Calculations on [Ta(C2H2O3)(OH)3(H2O)](aq) (distorted octahedral, singlet, ligand bound by 1 alcohol O and 1 carboxyl O; ligand, in any protonation state: glycolate) with ωB97M-V/SMD//B3LYP-D4 with no outer waters yield a Wiberg bond order from Ta to the ligand's alcohol O of 0.85, a Wiberg bond order of the Ta–O(carboxyl) bond of 0.48, a lowest Wiberg index between tantalum and a hydroxo ligand of 0.92, a maximum Ta–OH Wiberg bond index of 0.97 and a Wiberg bond order between Ta and coordinated water of 0.28.